Computed values

r2SCAN+D3(BJ) gives a sheet of TaSe2 (space group R-3m) (4 layers) a cleaving energy of 0.5 J/m^2.
LDA predicts that an ultrathin sheet of ordered GaSe₀.₅S₀.₅ (space group P2/m) (number of layers: 2) has a cleaving energy of 0.2 J/m^2.